Relaxed structures from a DFT study of an O vacancy near the interface of SiO2 on the polar faces of GaN

They can include metastable forms and reference structures, such as a clean host or a free molecule. Learned potentials proposed many of the starting structures, and made any amorphous part.

A reaction's end (Ga79H8N75O73Si33), relaxed in r2SCAN:
268
Lattice="11.4786 0 0 -0.4415 11.4701 0 0.483 -0.349 25.1699" pbc="T T T"
N 2.303 8.871 0.433
N 8.468 7.22 0.51
N 4.601 11.14 0.593
N 9.389 4.202 0.698
N 6.258 4.906 0.738
N 3.23 5.758 0.711
N 0.123 6.499 0.718
N 5.421 8.039 0.677
N 1.897 0.488 0.847
N 1.018 3.492 0.846
N 10.717 9.587 0.824
N 7.73 10.38 0.84
N 10.323 1.209 0.901
N 7.207 1.948 0.889
N 4.122 2.747 0.96
Ga 4.08 9.373 1.206
Ga 3.729 0.908 1.345
Ga 8.024 5.453 1.266
Ga 1.886 7.084 1.26
Ga 10.262 7.758 1.252
Ga 7.209 8.572 1.32
Ga 1.035 10.116 1.319
Ga 6.766 0.137 1.378
Ga 8.987 2.452 1.435
Ga 2.772 4.02 1.431
Ga 11.129 4.759 1.364
Ga 5.008 6.229 1.362
Ga 0.571 1.728 1.499
Ga 5.892 3.21 1.518
Ga 9.463 10.912 1.492
N 1.91 7.07 3.24
N 10.265 7.799 3.241
N 4.106 9.34 3.207
N 6.769 0.144 3.338
N 3.693 0.914 3.325
N 11.159 4.745 3.322
N 8.076 5.516 3.254
N 5.003 6.279 3.302
N 7.208 8.559 3.273
N 1.034 10.095 3.278
N 0.596 1.702 3.419
N 8.968 2.458 3.387
N 5.887 3.213 3.431
N 2.78 4 3.364
N 9.434 10.869 3.414
Ga 3.231 5.797 3.934
Ga 0.134 6.547 3.899
Ga 8.523 7.281 3.934
Ga 5.43 8.073 3.911
Ga 2.364 8.839 3.919
Ga 10.755 9.563 3.945
Ga 4.561 11.101 3.949
Ga 1.926 0.402 3.96
Ga 10.303 1.191 4.028
Ga 7.209 1.921 4.008
Ga 4.102 2.703 3.991
Ga 1.014 3.497 3.996
Ga 9.388 4.259 3.966
Ga 6.333 5.02 3.974
Ga 7.653 10.338 3.967
N 1.916 0.405 5.914
N 7.204 1.934 5.945
N 4.107 2.716 5.94
N 1.019 3.484 5.931
N 9.39 4.258 5.919
N 6.331 5.021 5.921
N 3.25 5.79 5.877
N 0.147 6.546 5.871
N 8.531 7.291 5.898
N 5.452 8.07 5.881
N 2.372 8.848 5.878
N 10.766 9.578 5.898
N 7.666 10.344 5.922
N 4.573 11.109 5.91
N 10.31 1.181 5.976
Ga 3.68 0.912 6.536
Ga 5.889 3.235 6.549
Ga 2.782 4.021 6.533
Ga 11.165 4.759 6.522
Ga 1.928 7.061 6.497
Ga 10.294 7.813 6.54
Ga 6.783 0.145 6.563
Ga 0.615 1.692 6.569
Ga 8.967 2.465 6.553
Ga 8.077 5.527 6.596
Ga 5.008 6.291 6.554
Ga 7.215 8.566 6.559
Ga 4.136 9.329 6.559
Ga 1.038 10.098 6.56
Ga 9.441 10.839 6.56
N 1.952 7.066 8.424
N 6.805 0.151 8.516
N 3.683 0.921 8.482
N 0.634 1.694 8.539
N 8.961 2.455 8.49
N 5.887 3.242 8.499
N 2.765 4.043 8.472
N 11.158 4.746 8.466
N 5.019 6.283 8.511
N 10.294 7.823 8.496
N 7.239 8.573 8.518
N 4.157 9.326 8.52
N 1.044 10.109 8.529
N 9.473 10.829 8.519
N 8.064 5.52 8.568
Ga 4.086 2.747 9.038
Ga 0.187 6.547 9.006
Ga 10.3 1.179 9.063
Ga 7.196 1.954 9.139
Ga 1.022 3.517 9.127
Ga 9.402 4.227 9.143
Ga 2.366 8.82 9.137
Ga 4.582 11.137 9.111
Ga 1.956 0.4 9.185
Ga 6.286 5.003 9.234
Ga 3.249 5.807 9.164
Ga 8.544 7.304 9.198
Ga 5.498 8.04 9.182
Ga 10.794 9.562 9.231
Ga 7.705 10.351 9.172
N 4.023 2.786 10.919
N 0.247 6.537 10.876
N 10.311 1.183 10.977
N 7.166 1.962 11.097
N 0.968 3.518 11.142
N 9.389 4.194 11.089
N 3.256 5.815 11.095
N 5.543 8.042 11.145
N 2.386 8.834 11.062
N 7.772 10.381 11.123
N 4.577 11.166 11.057
N 8.55 7.284 11.184
N 1.976 0.433 11.251
N 6.231 4.972 11.264
N 10.861 9.499 11.269
Ga 0.568 1.687 11.481
Ga 4.151 9.334 11.514
Ga 11.129 4.869 11.608
Ga 6.823 0.161 11.689
Ga 3.795 1.056 11.693
Ga 8.962 2.405 11.725
Ga 5.748 3.127 11.71
Ga 10.386 7.624 11.673
Ga 2.778 4.044 11.761
Ga 8.043 5.46 11.754
Ga 1.919 7.054 11.772
Ga 9.567 10.876 11.754
Ga 4.941 6.324 11.94
Ga 7.293 8.629 11.875
Ga 1.175 10.072 11.985
O 10.645 6.01 13.087
O 4.857 2.005 13.171
H 2.782 3.972 13.284
H 1.695 7.075 13.287
O 10.701 -0.048 13.381
O 4.449 9.394 13.373
H 5.118 10.2 13.448
O 6.122 11.214 13.447
O 8.862 1.863 13.454
O 8.159 5.303 13.545
H 4.838 8.551 13.701
O 7.409 8.96 13.697
O 1.839 10.107 13.693
O 4.717 6.673 13.788
Si 9.582 5.543 14.244
Si 9.704 0.806 14.345
Si 6.992 10.311 14.511
Si 4.852 2.308 14.793
O 6.003 3.471 14.944
O 10.056 4.184 14.959
O 8.249 11.187 15.033
Si 2.527 9.655 15.103
Si 3.851 6.708 15.187
O 2.997 8.08 15.197
O 3.419 2.87 15.283
O 2.817 5.445 15.262
O 9.578 6.776 15.295
O 10.556 1.627 15.459
O 5.112 0.957 15.623
O 0.919 3.512 15.67
O 5.854 10.072 15.661
Si 10.84 3.154 15.925
Si 2.442 4.002 15.902
O 7.344 5.716 16.05
Si 4.424 10.841 15.995
Si 6.729 4.194 16.21
O 1.388 9.774 16.259
Si 8.469 6.856 16.457
O 4.768 6.708 16.566
O 7.85 3.17 16.75
O 8.105 8.431 16.686
O 10.371 9.876 16.882
O 5.579 4.357 17.343
O 10.313 3.292 17.471
O 2.61 4.103 17.483
Si 8.908 9.587 17.523
Si 0.397 9.662 17.498
O 4.154 10.729 17.586
O 7.924 10.854 17.74
Si 5.24 5.856 17.888
O 9.087 6.393 17.879
Si 8.797 3.113 18.074
O 0.509 8.219 18.267
O 0.781 10.848 18.555
O 6.58 6.346 18.71
O 8.581 1.724 18.854
Si 2.684 4.844 18.901
O 4.03 5.757 18.948
Si 7.915 0.261 19.04
O 9.308 9.148 19.039
Si 4.799 -0.175 19.082
O 8.335 4.281 19.113
O 1.408 5.815 19.118
Si 8.117 5.891 19.083
O 6.327 0.331 19.209
O 3.877 1.147 19.289
Si 0.96 7.314 19.541
O 2.764 3.632 19.949
Si 1.097 -0.156 20.108
O 3.973 10.063 20.082
O 2.253 8.011 20.218
Si 3.041 2.089 20.319
O 1.574 1.366 20.392
Si 9.352 10.065 20.387
O 8.043 11.005 20.381
O 8.59 6.553 20.47
O 10.592 11.092 20.525
O 11.207 7.141 20.607
Si 2.807 9.345 20.951
O 1.571 10.383 21.055
Si 9.755 7.332 21.289
O 9.431 8.907 21.494
O 3.941 2.217 21.658
O 5.341 0.061 22.325
O 3.212 8.909 22.467
Si 4.827 1.502 22.792
O 9.672 6.74 22.823
O 5.733 8.976 23.389
O 4.924 4.482 23.499
O 11.078 4.587 23.537
O 1.09 7.67 23.528
O 9.778 2.234 23.616
O 6.053 2.257 23.552
O 8.375 4.425 23.629
O 2.334 5.072 23.551
O 6.983 6.573 23.646
O 1.124 1.207 23.728
O 7.798 -0.241 23.791
O 4.291 6.924 23.797
O 8.328 8.639 23.84
Si 2.271 8.712 23.788
Ga 5.607 10.718 23.762
O 9.922 10.659 23.816
O 3.7 1.063 23.944
Ga 0.761 5.91 23.927
Si 8.54 7.053 23.939
O 1.648 10.222 23.872
Si 9.801 3.774 24.043
Ga 6.612 4.021 23.957
Ga 10.861 0.901 24.096
Si 3.785 5.401 24.084
Si 5.748 7.577 24.075
Si 8.455 10.178 24.238
Si 2.317 0.3 24.257
H 7.667 1.569 25.032
H 1.506 3.089 24.992
H 11.144 9.356 24.977
H 4.684 2.423 25.115

A reaction's end (Ga79H8N75O73Si33), relaxed in r2SCAN:
268
Lattice="11.4786 0 0 -0.4415 11.4701 0 0.483 -0.349 25.1699" pbc="T T T"
N 2.289 8.849 0.429
N 8.457 7.206 0.48
N 4.579 11.111 0.599
N 9.367 4.183 0.695
N 6.24 4.881 0.748
N 3.213 5.732 0.709
N 0.108 6.479 0.71
N 5.404 8.006 0.673
N 10.692 9.56 0.821
N 7.704 10.35 0.825
N 1.865 0.452 0.851
N 10.296 1.19 0.908
N 7.179 1.921 0.901
N 0.994 3.464 0.851
N 4.092 2.723 0.98
Ga 10.238 7.731 1.248
Ga 4.061 9.341 1.212
Ga 3.698 0.878 1.349
Ga 8.004 5.44 1.262
Ga 1.869 7.058 1.264
Ga 7.189 8.542 1.31
Ga 1.01 10.081 1.321
Ga 6.741 0.107 1.386
Ga 8.956 2.432 1.439
Ga 2.745 3.997 1.441
Ga 11.107 4.737 1.361
Ga 4.985 6.202 1.371
Ga 0.545 1.699 1.508
Ga 5.864 3.184 1.531
Ga 9.434 10.886 1.488
N 1.872 7.027 3.246
N 10.221 7.758 3.238
N 4.065 9.3 3.212
N 6.722 0.104 3.344
N 3.649 0.874 3.331
N 11.118 4.707 3.318
N 8.03 5.482 3.253
N 4.96 6.24 3.312
N 7.163 8.52 3.265
N 0.992 10.052 3.28
N 0.554 1.661 3.425
N 8.92 2.424 3.39
N 5.84 3.177 3.444
N 2.738 3.963 3.374
N 9.385 10.83 3.411
Ga 0.091 6.505 3.903
Ga 8.474 7.246 3.936
Ga 5.387 8.032 3.921
Ga 2.321 8.795 3.926
Ga 10.709 9.522 3.943
Ga 1.883 0.358 3.969
Ga 10.255 1.153 4.024
Ga 7.159 1.883 4.015
Ga 4.055 2.66 4.007
Ga 0.971 3.459 4.001
Ga 9.344 4.226 3.965
Ga 6.287 4.982 3.988
Ga 3.191 5.753 3.956
Ga 7.603 10.295 3.97
Ga 4.513 11.061 3.96
N 1.855 0.347 5.923
N 0.961 3.432 5.932
N 9.33 4.217 5.916
N 6.264 4.972 5.937
N 3.197 5.728 5.903
N 0.088 6.49 5.876
N 8.457 7.247 5.9
N 5.387 8.017 5.893
N 2.311 8.792 5.883
N 10.701 9.524 5.895
N 7.589 10.288 5.924
N 4.503 11.057 5.924
N 10.241 1.134 5.97
N 7.131 1.885 5.952
N 4.04 2.658 5.96
Ga 8.895 2.424 6.543
Ga 11.108 4.698 6.533
Ga 1.87 7.003 6.506
Ga 10.223 7.754 6.531
Ga 9.365 10.787 6.541
Ga 6.711 0.095 6.573
Ga 3.612 0.857 6.567
Ga 0.55 1.639 6.562
Ga 5.817 3.187 6.572
Ga 2.715 3.958 6.565
Ga 8.011 5.479 6.601
Ga 4.949 6.245 6.593
Ga 7.14 8.514 6.587
Ga 4.07 9.273 6.571
Ga 0.974 10.037 6.565
N 1.889 6.992 8.431
N 6.708 0.092 8.528
N 3.589 0.848 8.527
N 0.548 1.622 8.52
N 8.865 2.416 8.47
N 5.795 3.189 8.526
N 2.678 3.951 8.509
N 11.095 4.665 8.477
N 10.199 7.742 8.482
N 4.07 9.261 8.531
N 0.957 10.024 8.537
N 9.368 10.77 8.489
N 7.982 5.465 8.566
N 4.95 6.237 8.561
N 7.135 8.513 8.558
Ga 10.208 1.13 9.011
Ga 0.113 6.478 8.984
Ga 7.111 1.897 9.146
Ga 4.008 2.677 9.089
Ga 9.322 4.182 9.137
Ga 4.495 11.052 9.134
Ga 1.829 0.326 9.193
Ga 0.931 3.409 9.19
Ga 3.175 5.717 9.182
Ga 8.45 7.236 9.217
Ga 2.295 8.742 9.157
Ga 10.675 9.492 9.177
Ga 7.611 10.297 9.183
Ga 6.221 4.945 9.274
Ga 5.386 8.005 9.263
N 0.172 6.477 10.845
N 10.166 1.138 10.888
N 3.948 2.677 10.996
N 7.075 1.895 11.093
N 9.309 4.167 11.079
N 3.192 5.677 11.103
N 2.301 8.727 11.088
N 7.66 10.324 11.142
N 4.47 11.071 11.097
N 0.857 3.369 11.218
N 8.442 7.214 11.204
N 10.673 9.435 11.191
N 1.821 0.299 11.269
N 6.177 4.91 11.302
N 5.394 8.037 11.274
Ga 3.629 0.921 11.569
Ga 11.067 4.797 11.589
Ga 6.706 0.109 11.722
Ga 0.364 1.517 11.714
Ga 8.866 2.375 11.658
Ga 10.292 7.547 11.664
Ga 4.001 9.304 11.732
Ga 9.461 10.866 11.662
Ga 5.689 3.066 11.789
Ga 2.675 3.926 11.827
Ga 7.981 5.398 11.835
Ga 1.846 6.919 11.759
Ga 7.196 8.566 11.911
Ga 0.961 9.906 11.865
Ga 4.86 6.24 11.966
O 10.631 6.036 13.027
O 10.942 0.342 13.179
O 5.068 2.125 13.317
H 1.712 6.73 13.267
O 8.906 2.007 13.438
H 2.696 3.812 13.352
O 6.049 11.123 13.455
O 8.244 5.231 13.629
O 0.942 9.31 13.611
O 3.41 9.797 13.612
O 7.398 8.87 13.719
O 4.704 6.504 13.785
H 4.164 10.262 14.024
Si 9.799 0.941 14.241
Si 9.684 5.548 14.259
Si 7.061 10.295 14.415
Si 2.128 9.168 14.669
O 8.462 11.12 14.677
Si 5.161 2.511 14.892
O 6.086 3.855 14.922
O 10.358 4.251 14.929
O 2.813 7.807 15.14
Si 3.87 6.569 15.161
O 2.921 5.259 15.316
O 9.721 6.808 15.279
H 3.789 11.151 15.305
O 10.537 1.663 15.486
O 3.67 2.748 15.497
O 5.857 1.383 15.85
O 1.107 3.279 15.758
O 6.156 10.255 15.783
Si 10.985 3.161 15.943
Si 2.6 3.846 16.017
O 7.392 6.032 16.046
Si 5.413 -0.158 16.146
O 1.679 9.857 16.076
Si 6.867 4.483 16.187
Si 8.615 7.062 16.414
O 4.771 6.772 16.535
O 8.374 8.664 16.572
O 8.047 3.489 16.657
O 10.66 10.048 16.83
O 5.762 4.521 17.382
Si 0.697 9.757 17.38
O 10.456 3.403 17.472
Si 9.177 9.78 17.452
O 2.7 4.075 17.595
O 4.406 10.99 17.612
O 8.233 11.084 17.677
Si 5.329 6.008 17.881
O 9.175 6.605 17.86
Si 8.914 3.329 18.028
O 0.733 8.304 18.146
O 1.154 10.906 18.448
O 6.653 6.562 18.693
O 8.644 1.945 18.797
Si 2.811 4.931 18.945
O 4.126 5.883 18.941
Si 8.155 0.426 19.007
Si 8.192 6.096 19.047
O 9.499 9.273 18.963
O 8.445 4.488 19.071
O 1.531 5.909 19.13
Si 5.032 -0.063 19.164
O 6.58 0.365 19.267
O 4.152 1.275 19.422
Si 1.081 7.426 19.489
Si 1.361 -0.045 19.982
O 2.98 3.784 20.056
O 4.174 10.104 20.062
O 1.729 1.513 20.214
O 2.334 8.164 20.196
O 8.783 -0.274 20.33
Si 9.585 10.175 20.316
Si 3.198 2.215 20.353
O 8.655 6.744 20.441
O 10.87 11.14 20.371
O 11.289 7.265 20.517
Si 2.967 9.452 20.948
O 1.835 10.604 21.026
Si 9.858 7.454 21.262
O 9.601 9.044 21.456
O 3.934 2.272 21.784
O 5.355 0.074 22.335
O 3.266 8.961 22.474
O 9.72 6.804 22.776
Si 4.83 1.493 22.857
O 5.743 8.96 23.397
O 4.937 4.483 23.495
O 11.059 4.595 23.534
O 1.144 7.632 23.474
O 6.048 2.24 23.632
O 9.776 2.233 23.605
O 8.37 4.433 23.619
O 2.333 5.031 23.551
O 6.993 6.573 23.622
O 1.12 1.19 23.73
O 7.784 -0.245 23.787
O 4.279 6.91 23.787
O 8.342 8.643 23.786
Si 2.292 8.7 23.77
Ga 5.597 10.699 23.775
O 9.912 10.663 23.822
Ga 0.77 5.891 23.923
Si 8.556 7.056 23.893
O 1.618 10.189 23.86
O 3.703 0.997 23.984
Si 9.791 3.77 24.041
Ga 6.613 4.015 23.977
Ga 10.852 0.902 24.107
Si 3.781 5.38 24.081
Si 5.744 7.554 24.07
Si 8.443 10.172 24.225
Si 2.297 0.263 24.263
H 7.625 1.545 25.045
H 1.49 3.057 24.998
H 11.122 9.334 24.974
H 4.666 2.406 25.137

A reaction's end (Ga79H8N75O73Si33), relaxed in r2SCAN:
268
Lattice="11.4786 0 0 -0.4415 11.4701 0 0.483 -0.349 25.1699" pbc="T T T"
N 2.303 8.878 0.427
N 8.468 7.23 0.505
N 4.604 11.147 0.597
N 9.389 4.21 0.7
N 6.259 4.912 0.738
N 3.23 5.764 0.714
N 0.122 6.506 0.723
N 5.421 8.045 0.68
N 1.897 0.491 0.845
N 1.019 3.498 0.848
N 10.717 9.594 0.824
N 7.731 10.386 0.836
N 10.323 1.216 0.903
N 7.209 1.954 0.891
N 4.125 2.755 0.962
Ga 4.08 9.38 1.208
Ga 3.73 0.915 1.346
Ga 8.025 5.462 1.269
Ga 1.887 7.092 1.263
Ga 10.262 7.766 1.256
Ga 7.21 8.579 1.323
Ga 1.036 10.12 1.321
Ga 6.77 0.143 1.384
Ga 8.988 2.459 1.439
Ga 2.774 4.026 1.433
Ga 11.129 4.766 1.369
Ga 5.009 6.235 1.365
Ga 0.572 1.734 1.5
Ga 5.896 3.218 1.522
Ga 9.463 10.919 1.495
N 1.912 7.078 3.242
N 10.265 7.809 3.245
N 4.109 9.348 3.208
N 6.775 0.151 3.344
N 3.696 0.921 3.325
N 11.159 4.753 3.325
N 8.078 5.525 3.259
N 5.007 6.287 3.305
N 7.211 8.568 3.276
N 1.035 10.102 3.279
N 0.597 1.709 3.418
N 8.971 2.466 3.389
N 5.893 3.221 3.434
N 2.783 4.01 3.365
N 9.434 10.877 3.416
Ga 3.235 5.806 3.938
Ga 0.135 6.556 3.902
Ga 8.524 7.291 3.943
Ga 5.434 8.081 3.916
Ga 2.366 8.847 3.921
Ga 1.928 0.41 3.961
Ga 10.305 1.198 4.032
Ga 7.215 1.93 4.016
Ga 4.107 2.712 3.99
Ga 1.016 3.505 3.998
Ga 9.389 4.265 3.973
Ga 6.335 5.029 3.981
Ga 10.755 9.573 3.952
Ga 7.658 10.345 3.979
Ga 4.565 11.109 3.95
N 1.918 0.414 5.913
N 4.114 2.727 5.935
N 1.023 3.494 5.929
N 9.392 4.262 5.927
N 6.334 5.033 5.93
N 3.258 5.802 5.881
N 0.148 6.558 5.873
N 8.531 7.303 5.91
N 5.459 8.08 5.886
N 2.377 8.857 5.879
N 10.766 9.591 5.906
N 7.673 10.35 5.937
N 4.579 11.117 5.91
N 10.312 1.188 5.977
N 7.213 1.943 5.954
Ga 3.684 0.925 6.528
Ga 2.788 4.03 6.53
Ga 11.169 4.768 6.524
Ga 1.93 7.069 6.497
Ga 10.295 7.826 6.546
Ga 6.789 0.154 6.57
Ga 0.615 1.702 6.572
Ga 8.977 2.467 6.574
Ga 5.895 3.243 6.554
Ga 8.082 5.535 6.603
Ga 5.014 6.306 6.568
Ga 7.216 8.576 6.582
Ga 4.142 9.337 6.556
Ga 1.042 10.107 6.563
Ga 9.446 10.855 6.582
N 1.956 7.075 8.425
N 6.81 0.157 8.523
N 3.689 0.938 8.466
N 0.638 1.706 8.529
N 8.978 2.451 8.516
N 5.897 3.251 8.503
N 2.775 4.054 8.463
N 11.162 4.759 8.463
N 5.029 6.308 8.533
N 10.293 7.838 8.504
N 4.165 9.337 8.52
N 1.052 10.113 8.529
N 9.479 10.85 8.545
N 8.072 5.529 8.574
N 7.232 8.584 8.553
Ga 4.091 2.758 9.035
Ga 0.187 6.558 9.004
Ga 10.333 1.192 9.129
Ga 1.029 3.524 9.125
Ga 9.411 4.232 9.146
Ga 2.38 8.827 9.125
Ga 4.579 11.155 9.092
Ga 1.959 0.418 9.179
Ga 7.202 1.957 9.15
Ga 6.295 5.012 9.238
Ga 3.252 5.814 9.162
Ga 8.546 7.312 9.212
Ga 5.488 8.063 9.222
Ga 10.799 9.578 9.235
Ga 7.711 10.366 9.202
N 4.027 2.801 10.918
N 0.246 6.562 10.875
N 4.563 11.19 11.037
N 10.373 1.198 11.055
N 7.166 1.954 11.107
N 0.988 3.555 11.102
N 9.397 4.197 11.093
N 3.264 5.83 11.088
N 2.429 8.829 11.062
N 1.993 0.433 11.171
N 8.549 7.293 11.199
N 7.78 10.391 11.151
N 6.24 4.984 11.255
N 5.511 8.089 11.252
N 10.873 9.518 11.288
Ga 4.166 9.408 11.533
Ga 0.643 1.747 11.62
Ga 11.143 4.878 11.591
Ga 6.802 0.154 11.727
Ga 3.779 1.067 11.688
Ga 8.97 2.402 11.728
Ga 5.753 3.134 11.704
Ga 2.779 4.066 11.747
Ga 10.388 7.64 11.677
Ga 8.05 5.46 11.757
Ga 1.926 7.055 11.767
Ga 9.572 10.889 11.79
Ga 7.296 8.64 11.918
Ga 1.214 10.092 11.897
Ga 4.939 6.308 11.968
O 10.661 5.995 13.094
O 4.846 1.995 13.161
H 2.742 3.988 13.273
H 1.677 7.076 13.277
O 5.906 10.999 13.358
O 10.53 -0.156 13.53
O 1.027 1.574 13.535
O 8.766 1.853 13.454
O 8.176 5.259 13.544
O 2.061 10.105 13.563
O 7.411 8.887 13.733
H 0.439 0.826 13.83
O 4.717 6.351 13.799
H 1.043 2.27 14.235
Si 9.592 5.527 14.24
Si 9.491 0.767 14.398
Si 6.802 10.212 14.456
Si 4.845 2.281 14.78
O 6.016 3.417 14.938
O 10.079 4.176 14.973
O 3.118 8.07 15.007
Si 2.561 9.608 15.039
O 7.975 11.205 15.026
Si 3.859 6.634 15.141
O 3.422 2.878 15.28
O 2.712 5.451 15.324
O 9.567 6.751 15.298
O 10.39 1.586 15.503
O 5.084 0.92 15.601
O 0.901 3.331 15.611
O 5.746 9.954 15.667
Si 10.774 3.104 15.947
Si 2.404 3.969 15.901
O 7.308 5.703 16.028
Si 4.378 10.805 15.964
O 1.341 9.647 16.123
Si 6.717 4.175 16.193
Si 8.438 6.833 16.439
O 4.729 6.672 16.549
O 8.076 8.406 16.668
O 7.86 3.183 16.75
O 10.361 9.832 16.842
O 5.554 4.322 17.317
Si 0.397 9.599 17.422
O 10.307 3.28 17.5
O 2.488 4.022 17.488
Si 8.895 9.554 17.489
O 4.066 10.711 17.552
O 7.95 10.849 17.707
Si 5.206 5.819 17.865
O 9.043 6.361 17.865
Si 8.777 3.107 18.093
O 0.509 8.174 18.221
O 0.82 10.796 18.458
O 6.536 6.308 18.705
O 8.545 1.71 18.848
Si 2.631 4.795 18.89
O 3.98 5.7 18.904
Si 4.772 -0.204 19.043
Si 7.903 0.233 19.006
O 9.281 9.101 19.004
O 6.312 0.265 19.14
O 8.315 4.268 19.135
O 1.363 5.773 19.109
Si 8.081 5.878 19.081
O 3.894 1.143 19.267
Si 0.941 7.283 19.516
Si 1.095 -0.206 20.016
O 2.736 3.6 19.951
O 3.945 10.045 20.057
O 2.249 7.964 20.181
O 1.576 1.31 20.326
Si 3.032 2.056 20.3
Si 9.338 10.041 20.335
O 8.026 10.976 20.348
O 10.579 11.072 20.396
O 8.56 6.559 20.457
O 11.184 7.134 20.579
Si 2.784 9.306 20.918
O 1.522 10.317 20.991
Si 9.737 7.329 21.272
O 9.434 8.91 21.468
O 3.916 2.188 21.647
O 5.332 0.054 22.328
O 3.191 8.885 22.436
Si 4.82 1.499 22.786
O 9.657 6.744 22.807
O 5.719 8.983 23.394
O 6.05 2.261 23.531
O 4.918 4.483 23.503
O 11.071 4.602 23.536
O 1.077 7.68 23.532
O 9.784 2.243 23.615
O 8.37 4.427 23.628
O 2.33 5.081 23.555
O 6.98 6.582 23.645
O 1.126 1.212 23.726
O 7.798 -0.233 23.787
O 4.289 6.928 23.798
O 8.328 8.65 23.828
Si 2.269 8.715 23.777
Ga 5.608 10.726 23.768
O 9.923 10.668 23.81
Ga 0.758 5.918 23.934
Si 8.537 7.063 23.934
O 1.669 10.233 23.852
O 3.701 1.077 23.951
Si 9.798 3.782 24.045
Ga 6.608 4.022 23.957
Ga 10.863 0.909 24.1
Si 3.782 5.406 24.088
Si 5.745 7.584 24.079
Si 8.457 10.186 24.234
Si 2.321 0.308 24.257
H 7.67 1.573 25.034
H 1.507 3.097 24.994
H 11.143 9.361 24.977
H 4.684 2.43 25.117
